Br₄In₃Tl (space group Amm2, No. 38) / optB86b-vdW / density: 5.60 g/cm³ / energy above competing phases: 2 meV/atom